DFT results

r2SCAN meta-GGA gives a Zn atom (bonded to 4 O; 2.14 Å from the defect) at interstitial H (charge -1; as a hydroxyl; nearest metals Zn at 2.1 Å, Zn at 2.4 Å, In at 2.7 Å, In at 2.8 Å and In at 2.9 Å) in amorphous In-Zn oxide (In:Zn = 2:1) (remark: such values missed their lab check; a learned potential made the glass; it may ionize in a larger cell; metals trap two of the electrons, and in HSE06 such forms are almost never as stable as charge +1) a quadrupole coupling C_Q of ⁶⁷Zn of 36.3 MHz and a field-gradient asymmetry η of 0.65.
HSE06 on r2SCAN geometries gives a Zn atom (bonded to 4 O; to 5 O without the defect; 3.25 Å from the defect) at interstitial H (charge -1; as a hydroxyl; nearest metals Zn at 2.7 Å, In at 2.7 Å, Zn at 2.8 Å, Zn at 3.1 Å and Zn at 3.1 Å) in amorphous In-Zn oxide (In:Zn = 1:2) (remark: such values missed their lab check; a learned potential made the glass; it may ionize in a larger cell; metals trap two of the electrons, and in HSE06 such forms are almost never as stable as charge +1; includes a lasting rearrangement of the glass) a quadrupole coupling C_Q of ⁶⁷Zn of 34.7 MHz.
LAK on r2SCAN geometries gives a Zn atom (bonded to 5 O at 2.03 to 2.28 Å) in amorphous indium-zinc oxide (1:5 In:Zn) (defect-free, melt-quenched sample 5) (remark: such values missed their lab check; a learned potential made the glass) a quadrupole coupling C_Q of ⁶⁷Zn of 18.4 MHz.
LAK on r2SCAN geometries gives a Zn atom (bonded to 5 O at 1.97 to 2.20 Å) in a-InGaZnO (In:Ga:Zn = 1:3:2) (defect-free, melt-quenched sample 6) (remark: such values missed their lab check; a learned potential made the glass) a quadrupole coupling C_Q of ⁶⁷Zn of 16.0 MHz.
r2SCAN with semicore states gives a Zn atom (bonded to 4 O at 1.91 to 2.14 Å) in amorphous gallium-zinc oxide (1:1 Ga:Zn) (defect-free, melt-quenched sample 8) (remark: such values missed their lab check; a learned potential made the glass) a quadrupole coupling C_Q of ⁶⁷Zn of 29.4 MHz.
r2SCAN with semicore states predicts that a Zn atom (bonded to 4 O at 1.94 to 2.03 Å) in amorphous Ga-Zn oxide (Ga:Zn = 1:5) (defect-free, quenched sample 6) (remark: such values missed their lab check; a learned potential made the glass) has a quadrupole coupling C_Q of ⁶⁷Zn of -17.8 MHz.
LAK on r2SCAN geometries gives a Zn atom (bonded to 4 O; 3.26 Å from the defect) at an O vacancy holding one H (charge +1; as H on metal; the missing O was bonded to 1 Ga and 3 Zn; nearest metals Zn at 2.0 Å, Zn at 2.2 Å, Ga at 2.3 Å, Zn at 2.7 Å and Zn at 3.3 Å) in a-InGaZnO (In:Ga:Zn = 2:1:2) (remark: such values missed their lab check; a learned potential made the glass) a quadrupole coupling C_Q of ⁶⁷Zn of -14.4 MHz.
LAK on r2SCAN geometries predicts that a Zn atom (bonded to 4 O; 2.46 Å from the defect) at interstitial H (charge -1; as a hydroxyl; nearest metals Zn at 2.5 Å, Ga at 2.5 Å, Zn at 2.6 Å, Ga at 2.7 Å and Zn at 2.8 Å) in amorphous gallium-zinc oxide (1:2 Ga:Zn) (remark: such values missed their lab check; a learned potential made the glass; it may ionize in a larger cell; metals trap two of the electrons, and in HSE06 such forms are almost never as stable as charge +1) has a quadrupole coupling C_Q of ⁶⁷Zn of -19.1 MHz.
HSE06 on r2SCAN geometries predicts that a Zn atom (bonded to 3 O; to 4 O without the defect; 2.30 Å from the defect) at interstitial H (charge -1; as a hydroxyl; nearest metals Zn at 2.3 Å, Zn at 2.6 Å, In at 2.7 Å, In at 2.7 Å and In at 3.0 Å) in amorphous indium-zinc oxide (5:1 In:Zn) (remark: such values missed their lab check; a learned potential made the glass; it may ionize in a larger cell; metals trap two of the electrons, and in HSE06 such forms are almost never as stable as charge +1; includes a lasting rearrangement of the glass) has a quadrupole coupling C_Q of ⁶⁷Zn of 22.7 MHz.
LAK on r2SCAN geometries gives a Zn atom (bonded to 4 O at 1.92 to 2.11 Å) (the higher in coupling of 2 such) in a-InGaZnO (In:Ga:Zn = 1:3:6) (defect-free, melt-quenched sample 7) (remark: such values missed their lab check; a learned potential made the glass) a quadrupole coupling C_Q of ⁶⁷Zn of 29.2 MHz.
r2SCAN with semicore states gives a Zn atom (bonded to 4 O at 1.89 to 2.08 Å) (the higher in coupling of 2 such) in amorphous indium-zinc oxide (1:3 In:Zn) (defect-free, melt-quenched sample 6) (remark: such values missed their lab check; a learned potential made the glass; the sign means little, as η is near 1) a quadrupole coupling C_Q of ⁶⁷Zn of -18.8 MHz.
r2SCAN meta-GGA gives a Zn atom (bonded to 4 O; 3.30 Å from the defect) at an O vacancy holding two H (charge 0; as two H on metals; the missing O was bonded to 2 In and 2 Zn; nearest metals In at 2.0 Å, Zn at 2.0 Å, Zn at 2.2 Å, In at 2.7 Å and Ga at 3.3 Å) in a-InGaZnO4 model prepared by cooling at 3 K/ps (remark: such values missed their lab check; a learned potential made the glass) a quadrupole coupling C_Q of ⁶⁷Zn of -17.2 MHz and a field-gradient asymmetry η of 0.61.
LAK on r2SCAN geometries gives a Zn atom (bonded to 3 O; to 4 O without the defect; 1.94 Å from the defect) at an O vacancy (charge 0; the missing O was bonded to 1 In and 3 Zn; nearest metals In at 1.4 Å, Zn at 1.9 Å, Zn at 2.0 Å, Zn at 2.2 Å and Zn at 3.2 Å) in a-InGaZnO (In:Ga:Zn = 2:1:3) (remark: such values missed their lab check; a learned potential made the glass) a quadrupole coupling C_Q of ⁶⁷Zn of -15.6 MHz.
r2SCAN meta-GGA predicts that a Zn atom (bonded to 4 O; 3.95 Å from the defect) at interstitial H (charge +1; as a hydroxyl; nearest metals Ga at 2.4 Å, Zn at 2.5 Å, Ga at 2.7 Å, Zn at 2.8 Å and In at 2.9 Å) in a-InGaZnO (In:Ga:Zn = 1:1:2) (remark: such values missed their lab check; a learned potential made the glass) has a quadrupole coupling C_Q of ⁶⁷Zn of 24.4 MHz and a field-gradient asymmetry η of 0.50.
HSE06 on r2SCAN geometries predicts that a Zn atom (bonded to 4 O; 3.81 Å from the defect) at an O vacancy (charge 0; the missing O was bonded to 3 In and 1 Zn; nearest metals Zn at 1.5 Å, In at 2.1 Å, In at 2.1 Å, In at 2.6 Å and In at 3.5 Å) in a-InGaZnO (In:Ga:Zn = 2:1:1) (remark: such values missed their lab check; a learned potential made the glass; it may ionize in a larger cell) has a quadrupole coupling C_Q of ⁶⁷Zn of 21.5 MHz.
r2SCAN with semicore states gives a Zn atom (bonded to 4 O at 1.89 to 2.14 Å) in amorphous In-Ga-Zn oxide (In:Ga:Zn = 1:1:4) (defect-free, quenched sample 5) (remark: such values missed their lab check; a learned potential made the glass) a quadrupole coupling C_Q of ⁶⁷Zn of -30.7 MHz.